Relaxed structures from a DFT study of Ga on As's site at the Ga core of the Lomer edge dislocation in GaAs (F-43m)

They can include metastable forms and reference structures, such as a clean host or a free molecule. Learned potentials proposed many of the starting structures, and made any amorphous part.

The defect in the dipole's cell (As279Ga281, charge +2, net moment 0.2 μB), relaxed in r2SCAN:
560
Lattice="19.9079 -20.1493 -2.0116 19.9108 20.1493 1.9971 0 0 16.0337" pbc="T T T"
Ga 19.968 -18.012 -0.016
As 22.056 -16.561 -0.015
As 18.089 -16.519 -0.014
Ga 24.436 -12.269 -0.01
Ga 20.444 -12.245 -0.01
Ga 16.548 -12.142 -0.008
Ga 12.635 -11.987 -0.007
As 26.514 -10.869 -0.01
As 18.531 -10.751 -0.008
As 22.453 -10.803 -0.01
As 10.615 -10.684 -0.003
As 14.636 -10.677 -0.008
Ga 8.623 -6.729 0.016
Ga 12.571 -6.666 -0.015
Ga 16.486 -6.563 -0.009
Ga 20.36 -6.471 -0.011
Ga 24.376 -6.462 -0.011
Ga 28.473 -6.37 -0.012
Ga 32.595 -6.37 -0.013
As 10.566 -5.359 0.001
As 14.483 -5.224 -0.007
As 18.339 -5.032 -0.01
As 22.309 -5.024 -0.01
As 26.356 -4.971 -0.011
As 34.714 -4.972 -0.013
As 30.536 -4.851 -0.011
Ga 11.787 -1.253 -0.009
Ga 9.347 -1.221 0.023
Ga 15.643 -0.818 -0.005
Ga 1.591 -0.75 -0.011
Ga 5.68 -0.692 0.034
Ga 19.676 -0.745 -0.008
Ga 23.725 -0.703 -0.01
Ga 37.355 -0.7 -0.018
Ga 27.826 -0.627 -0.011
Ga 33.253 -0.624 -0.014
As 6.689 -5.292 0.073
As 19.565 -19.402 1.995
Ga 18.301 -15.101 1.992
Ga 22.269 -15.135 1.994
As 20.333 -13.671 1.992
As 24.349 -13.721 1.995
As 16.482 -13.522 1.994
Ga 18.529 -9.358 1.995
Ga 22.454 -9.358 1.993
Ga 26.503 -9.379 1.993
Ga 30.532 -9.385 1.993
Ga 10.618 -9.35 2.004
Ga 14.621 -9.329 1.993
As 8.599 -8.049 2.024
As 12.611 -8.01 1.993
As 16.572 -7.93 1.996
As 20.465 -7.893 1.994
As 24.462 -7.92 1.993
As 28.516 -7.864 1.993
Ga 10.582 -4.03 2.01
Ga 14.367 -3.859 1.994
Ga 6.814 -3.839 2.032
Ga 18.148 -3.623 1.995
Ga 22.126 -3.595 1.994
Ga 26.223 -3.519 1.993
Ga 34.846 -3.518 1.991
Ga 30.536 -3.358 1.993
As 8.767 -2.505 2.017
As 12.411 -2.516 1.998
As 5.114 -2.173 1.981
As 16.093 -2.21 1.997
As 20.038 -2.148 1.995
As 24.055 -2.119 1.994
As 37.009 -2.116 1.988
As 28.228 -2.026 1.993
As 32.842 -2.024 1.99
Ga 13.034 1.913 2.005
Ga 8.246 1.989 2.043
Ga 4.086 2.122 2.011
Ga 17.167 2.092 1.998
Ga 21.187 2.136 1.996
Ga 25.133 2.195 1.995
Ga 35.937 2.2 1.987
Ga 28.802 2.672 1.992
Ga 32.269 2.674 1.991
As 10.639 3.153 2.016
As 6.263 3.496 2.008
As 14.984 3.461 2
As 19.092 3.572 1.999
As 23.07 3.624 1.997
As 26.776 3.921 1.993
As 34.292 3.926 1.989
As 30.534 4.27 1.992
Ga 8.607 7.742 2.003
Ga 12.639 7.737 2.002
Ga 16.706 7.86 2.001
Ga 20.694 7.88 1.999
Ga 24.591 7.986 1.997
Ga 28.512 8.154 1.994
As 10.623 9.259 2.002
As 14.638 9.273 2.001
As 18.688 9.325 2.001
As 22.606 9.374 2
As 26.502 9.45 1.998
Ga 24.595 13.52 2.024
Ga 20.772 13.649 2.001
Ga 16.781 13.684 1.996
As 18.849 15.124 1.995
As 22.786 15.087 2
Ga 19.959 -18.002 4
As 22.052 -16.56 3.998
As 18.081 -16.511 4
Ga 24.434 -12.266 3.998
Ga 20.445 -12.248 3.998
Ga 16.549 -12.144 3.999
Ga 12.639 -11.988 4.004
As 26.513 -10.868 3.998
As 18.532 -10.752 3.999
As 22.451 -10.802 3.997
As 10.62 -10.687 4.009
As 14.639 -10.677 3.998
Ga 8.618 -6.68 4.009
Ga 12.59 -6.676 4.002
Ga 16.493 -6.56 3.999
Ga 20.366 -6.472 3.999
Ga 24.378 -6.462 3.998
Ga 28.473 -6.369 3.997
Ga 32.592 -6.37 3.996
As 10.604 -5.366 4.008
As 6.713 -5.231 4.012
As 14.494 -5.22 4
As 18.349 -5.034 3.999
As 22.315 -5.024 3.999
As 26.358 -4.971 3.998
As 34.705 -4.972 3.995
As 30.533 -4.85 3.997
Ga 9.386 -1.22 4.016
Ga 11.819 -1.238 4.007
Ga 5.566 -0.8 4.013
Ga 15.666 -0.822 4.002
Ga 1.548 -0.742 4.005
Ga 19.687 -0.746 4
Ga 23.73 -0.704 3.999
Ga 37.334 -0.7 3.993
Ga 27.826 -0.627 3.997
Ga 33.244 -0.624 3.995
As 13.473 0.527 4.008
As 7.758 0.56 4.006
As 3.685 0.706 4.003
As 17.548 0.69 4.003
As 21.584 0.738 4
As 25.627 0.809 3.999
As 35.441 0.816 3.993
As 29.292 1.337 3.996
As 31.779 1.338 3.995
Ga 10.63 4.674 4.017
Ga 6.411 4.939 4.011
Ga 14.824 4.909 4.005
Ga 18.877 4.995 4.003
Ga 22.848 5.037 4.002
Ga 26.684 5.291 3.998
Ga 34.381 5.298 3.993
Ga 30.534 5.568 3.996
As 8.589 6.238 4.008
As 12.661 6.235 4.009
As 16.793 6.404 4.005
As 20.811 6.459 4.004
As 24.667 6.613 4.001
As 28.521 6.824 3.998
As 32.542 6.831 3.995
Ga 14.65 10.766 4.002
Ga 18.684 10.77 4.006
Ga 22.594 10.756 4.011
Ga 26.504 10.781 4.009
As 16.69 12.224 4.002
As 20.671 12.233 4.008
As 24.554 12.173 4.027
As 12.64 12.284 4.003
Ga 22.987 16.523 3.989
Ga 19.026 16.553 4
As 21.107 18.006 3.996
As 19.565 -19.402 6.006
Ga 18.3 -15.098 6.008
Ga 22.268 -15.134 6.003
As 20.333 -13.67 6.004
As 24.349 -13.72 6.001
As 16.482 -13.519 6.008
Ga 18.531 -9.357 6.003
Ga 22.455 -9.359 6.003
Ga 26.503 -9.379 6.002
Ga 30.532 -9.385 6.001
Ga 10.614 -9.337 6.007
Ga 14.628 -9.334 6.004
As 8.601 -8.025 6.011
As 12.621 -8.018 6.006
As 16.574 -7.928 6.004
As 20.468 -7.894 6.003
As 24.463 -7.921 6.002
As 28.516 -7.864 6.002
Ga 10.594 -4.028 6.008
Ga 6.828 -3.861 6.013
Ga 14.377 -3.863 6.005
Ga 18.154 -3.625 6.004
Ga 22.129 -3.596 6.003
Ga 26.224 -3.519 6.002
Ga 34.84 -3.519 6
Ga 30.535 -3.359 6.001
As 8.775 -2.508 6.009
As 12.427 -2.517 6.011
As 5.116 -2.204 6.011
As 16.102 -2.212 6.007
As 20.043 -2.148 6.005
As 24.058 -2.119 6.003
As 37.002 -2.116 5.999
As 28.228 -2.026 6.002
As 32.838 -2.024 6
Ga 8.197 1.937 6.01
Ga 13.034 1.917 6.009
Ga 4.071 2.114 6.011
Ga 17.169 2.092 6.006
Ga 21.188 2.135 6.005
Ga 25.134 2.193 6.004
Ga 35.933 2.202 5.998
Ga 28.802 2.672 6.001
Ga 32.268 2.674 6
As 10.622 3.131 6.01
As 6.251 3.488 6.009
As 14.985 3.463 6.01
As 19.093 3.571 6.008
As 23.07 3.622 6.005
As 26.776 3.92 6.002
As 34.29 3.928 5.999
As 30.534 4.27 6
Ga 8.606 7.745 6.009
Ga 12.643 7.743 6.008
Ga 16.706 7.859 6.01
Ga 20.693 7.878 6.011
Ga 24.591 7.984 6.007
Ga 28.516 8.152 6.005
As 10.624 9.261 6.009
As 14.64 9.277 6.008
As 18.688 9.325 6.011
As 22.605 9.37 6.014
As 26.505 9.445 6.013
Ga 24.629 13.573 6.01
Ga 16.773 13.682 6.007
Ga 20.774 13.668 6.004
As 18.833 15.123 6.005
As 22.789 15.114 6.001
Ga 19.969 -18.011 8.016
As 22.057 -16.56 8.01
As 18.089 -16.518 8.013
Ga 24.436 -12.268 8.007
Ga 20.444 -12.243 8.007
Ga 16.547 -12.14 8.012
Ga 12.638 -11.987 8.009
As 26.514 -10.868 8.006
As 22.453 -10.802 8.007
As 10.618 -10.685 8.007
As 14.636 -10.674 8.013
As 18.531 -10.749 8.008
Ga 8.619 -6.68 8.011
Ga 12.59 -6.676 8.009
Ga 16.494 -6.561 8.009
Ga 20.366 -6.473 8.008
Ga 24.379 -6.463 8.007
Ga 28.473 -6.369 8.006
Ga 32.591 -6.37 8.006
As 10.605 -5.366 8.009
As 6.713 -5.231 8.013
As 14.495 -5.221 8.013
As 18.349 -5.034 8.009
As 22.315 -5.024 8.008
As 26.358 -4.971 8.006
As 34.705 -4.972 8.005
As 30.533 -4.85 8.006
Ga 9.387 -1.22 8.002
Ga 11.82 -1.238 8.013
Ga 5.565 -0.8 8.012
Ga 15.666 -0.821 8.009
Ga 1.548 -0.742 8.018
Ga 19.686 -0.746 8.009
Ga 23.73 -0.704 8.008
Ga 37.335 -0.7 8.004
Ga 27.826 -0.627 8.007
Ga 33.244 -0.624 8.005
As 13.472 0.528 8.013
As 7.758 0.56 8.013
As 3.685 0.706 8.017
As 17.548 0.69 8.012
As 21.584 0.738 8.01
As 25.627 0.809 8.008
As 35.441 0.816 8.003
As 29.292 1.337 8.005
As 31.779 1.339 8.005
Ga 10.63 4.675 8.001
Ga 6.411 4.94 8.009
Ga 14.823 4.909 8.013
Ga 18.874 4.992 8.012
Ga 22.847 5.033 8.01
Ga 26.685 5.288 8.007
Ga 34.383 5.297 8.005
Ga 30.537 5.565 8.005
As 8.589 6.239 8.01
As 12.661 6.236 8.009
As 16.792 6.403 8.014
As 20.809 6.454 8.013
As 24.667 6.608 8.009
As 28.524 6.819 8.006
As 32.545 6.828 8.005
Ga 14.649 10.765 8.013
Ga 18.688 10.776 8.012
Ga 22.602 10.773 8.01
Ga 26.507 10.802 8.008
As 16.687 12.223 8.012
As 20.674 12.245 8.01
As 24.558 12.202 8.01
As 12.639 12.284 8.013
Ga 22.98 16.523 8.009
Ga 19.019 16.553 8.01
As 21.1 18.005 8.009
As 19.595 -19.417 10.024
Ga 18.3 -15.095 10.013
Ga 22.268 -15.129 10.011
As 20.333 -13.667 10.011
As 24.353 -13.722 10.009
As 16.481 -13.519 10.015
Ga 18.53 -9.357 10.013
Ga 22.455 -9.358 10.012
Ga 26.503 -9.38 10.011
Ga 30.532 -9.387 10.01
Ga 10.618 -9.349 10.011
Ga 14.62 -9.327 10.018
As 8.599 -8.048 9.998
As 12.61 -8.008 10.021
As 16.571 -7.929 10.014
As 20.466 -7.893 10.013
As 24.463 -7.921 10.011
As 28.516 -7.865 10.01
Ga 10.583 -4.03 10.005
Ga 14.368 -3.86 10.016
Ga 6.814 -3.839 9.994
Ga 18.147 -3.623 10.013
Ga 22.125 -3.595 10.012
Ga 26.223 -3.519 10.01
Ga 34.846 -3.517 10.009
Ga 30.536 -3.359 10.01
As 8.768 -2.506 10
As 12.412 -2.515 10.023
As 5.115 -2.175 10.042
As 16.093 -2.21 10.017
As 20.038 -2.148 10.014
As 24.055 -2.12 10.012
As 37.009 -2.116 10.01
As 28.228 -2.026 10.011
As 32.842 -2.024 10.01
Ga 13.033 1.913 10.014
Ga 8.248 1.99 9.976
Ga 4.085 2.123 10.01
Ga 17.166 2.091 10.016
Ga 21.187 2.134 10.014
Ga 25.133 2.193 10.013
Ga 35.938 2.2 10.009
Ga 28.803 2.671 10.01
Ga 32.27 2.673 10.01
As 10.641 3.155 10.003
As 6.264 3.496 10.01
As 14.983 3.461 10.02
As 19.091 3.57 10.018
As 23.069 3.622 10.016
As 26.777 3.919 10.011
As 34.293 3.926 10.01
As 30.536 4.269 10.01
Ga 8.607 7.742 10.015
Ga 12.639 7.738 10.016
Ga 16.706 7.86 10.016
Ga 20.693 7.879 10.013
Ga 24.591 7.985 10.009
Ga 28.515 8.153 10.007
As 10.623 9.26 10.017
As 14.638 9.275 10.017
As 18.688 9.326 10.015
As 22.605 9.37 10.007
As 26.504 9.446 10.003
Ga 24.629 13.573 10.01
Ga 16.773 13.682 10.017
Ga 20.775 13.668 10.016
As 18.833 15.123 10.016
As 22.79 15.114 10.018
Ga 19.97 -17.999 12.017
As 22.056 -16.551 12.015
As 18.087 -16.513 12.016
Ga 24.437 -12.27 12.015
Ga 20.445 -12.244 12.016
Ga 16.548 -12.141 12.018
Ga 12.635 -11.986 12.019
As 26.514 -10.87 12.015
As 18.531 -10.751 12.017
As 22.454 -10.804 12.015
As 10.615 -10.684 12.019
As 14.636 -10.677 12.019
Ga 8.623 -6.729 12.004
Ga 12.57 -6.665 12.027
Ga 16.486 -6.562 12.018
Ga 20.36 -6.471 12.018
Ga 24.376 -6.462 12.016
Ga 28.473 -6.37 12.015
Ga 32.595 -6.371 12.015
As 10.565 -5.357 12.017
As 6.69 -5.291 11.953
As 14.482 -5.223 12.019
As 18.339 -5.032 12.019
As 22.309 -5.023 12.017
As 26.356 -4.971 12.015
As 34.713 -4.972 12.013
As 30.535 -4.851 12.013
Ga 11.788 -1.256 12.03
Ga 9.346 -1.223 11.996
Ga 15.642 -0.819 12.017
Ga 1.593 -0.75 12.034
Ga 5.687 -0.693 11.989
Ga 19.675 -0.745 12.018
Ga 23.725 -0.704 12.016
Ga 37.356 -0.7 12.015
Ga 27.826 -0.627 12.016
Ga 33.254 -0.624 12.014
As 13.437 0.521 12.026
As 7.819 0.643 11.982
As 3.713 0.71 12.027
As 17.532 0.687 12.022
As 21.577 0.736 12.019
As 25.624 0.808 12.018
As 35.454 0.811 12.014
As 29.294 1.335 12.014
As 31.782 1.336 12.014
Ga 10.625 4.673 12.017
Ga 6.415 4.936 12.019
Ga 14.823 4.91 12.021
Ga 18.876 4.996 12.02
Ga 22.848 5.037 12.018
Ga 26.684 5.291 12.014
Ga 34.381 5.3 12.013
Ga 30.534 5.568 12.013
As 8.589 6.239 12.02
As 12.659 6.233 12.02
As 16.792 6.404 12.021
As 20.811 6.459 12.019
As 24.667 6.613 12.015
As 28.521 6.825 12.013
As 32.541 6.832 12.012
Ga 14.649 10.764 12.022
Ga 18.684 10.771 12.018
Ga 22.594 10.757 12.01
Ga 26.504 10.782 12.007
As 16.688 12.223 12.022
As 20.671 12.234 12.013
As 24.554 12.174 11.993
As 12.64 12.283 12.022
Ga 22.987 16.524 12.029
Ga 19.027 16.553 12.02
As 21.107 18.006 12.022
As 19.593 -19.418 14.01
Ga 18.3 -15.096 14.02
Ga 22.268 -15.13 14.019
As 20.333 -13.668 14.02
As 24.352 -13.722 14.02
As 16.481 -13.519 14.022
Ga 18.529 -9.358 14.021
Ga 22.454 -9.359 14.019
Ga 26.503 -9.381 14.019
Ga 30.531 -9.387 14.019
Ga 10.611 -9.347 14.025
Ga 14.622 -9.331 14.022
As 8.592 -8.038 14.027
As 12.609 -8.015 14.023
As 16.571 -7.93 14.022
As 20.465 -7.894 14.02
As 24.462 -7.921 14.019
As 28.516 -7.866 14.019
Ga 6.863 -4.138 14.03
Ga 10.45 -4.041 14.026
Ga 14.314 -3.871 14.023
Ga 18.116 -3.621 14.021
Ga 22.113 -3.594 14.02
Ga 26.221 -3.519 14.019
Ga 34.877 -3.521 14.017
Ga 30.544 -3.363 14.018
As 12.324 -2.554 14.028
As 8.573 -2.439 14.027
As 16.043 -2.214 14.024
As 20.015 -2.15 14.022
As 24.047 -2.12 14.02
As 37.072 -2.126 14.016
Ga 5.325 -2.046 14.026
As 28.229 -2.027 14.019
As 32.864 -2.028 14.017
Ga 13.026 1.919 14.027
Ga 8.234 1.98 14.026
Ga 4.076 2.129 14.026
Ga 17.163 2.094 14.024
Ga 21.186 2.137 14.022
Ga 25.132 2.195 14.021
Ga 35.939 2.204 14.015
Ga 28.802 2.672 14.018
Ga 32.269 2.675 14.017
As 10.63 3.153 14.026
As 6.26 3.497 14.026
As 14.98 3.462 14.027
As 19.09 3.572 14.025
As 23.068 3.624 14.022
As 26.776 3.92 14.018
As 34.292 3.927 14.016
As 30.534 4.271 14.017
Ga 8.607 7.741 14.026
Ga 12.638 7.737 14.026
Ga 16.706 7.86 14.025
Ga 20.694 7.881 14.023
Ga 24.59 7.986 14.019
Ga 28.512 8.154 14.017
As 10.623 9.259 14.026
As 14.637 9.273 14.025
As 18.688 9.325 14.024
As 22.606 9.374 14.02
As 26.502 9.451 14.018
Ga 24.596 13.521 13.996
Ga 20.773 13.65 14.02
Ga 16.781 13.684 14.027
As 18.849 15.123 14.026
As 22.787 15.089 14.02
As 13.438 0.521 16.029
As 3.708 0.713 16.026
As 17.533 0.688 16.027
As 21.577 0.737 16.025
As 25.624 0.809 16.024
As 35.453 0.811 16.015
As 29.293 1.336 16.022
As 31.781 1.337 16.02
Ga 10.625 4.673 16.036
Ga 6.415 4.936 16.033
Ga 14.823 4.91 16.03
Ga 18.876 4.996 16.028
Ga 22.848 5.037 16.026
Ga 26.683 5.291 16.023
Ga 34.381 5.3 16.02
Ga 30.533 5.568 16.021
As 8.589 6.239 16.033
As 12.659 6.233 16.032
As 16.792 6.404 16.03
As 20.811 6.459 16.028
As 24.667 6.614 16.024
As 28.52 6.825 16.022
As 32.541 6.831 16.02
Ga 14.649 10.763 16.029
Ga 18.685 10.768 16.029
Ga 22.599 10.761 16.027
Ga 26.499 10.787 16.024
As 16.689 12.221 16.029
As 20.671 12.232 16.027
As 24.553 12.19 16.027
As 12.64 12.282 16.03
Ga 23.243 16.443 16.028
Ga 19.118 16.553 16.027
As 21.297 17.957 16.026
As 7.815 0.641 16.07
